Computed values

bare (110) face of tungsten, inhibitor layer of (diethylamino)trimethylsilane (bound by SiMe3(NEt2) → SiC7H18N* + ½ H2), supercell area 1.48 nm², surface density 0.7 molecules per nm² by r2SCAN+rVV10 -> fractional coverage based on van der Waals radii 0.33, largest pinhole diameter 7.0 Å, mean vertical distance from the surface to the molecules' topmost atoms 5.4 Å
bare (111) face of copper, inhibitor layer of p-toluidine (bound by toluidine → C7H8N* + ½ H2), supercell area 1.48 nm², surface density 0.7 molecules per nm² by r2SCAN+rVV10 -> fractional coverage based on van der Waals radii 0.29, largest pinhole diameter 7.5 Å, mean vertical distance from the surface to the molecules' topmost atoms 4.5 Å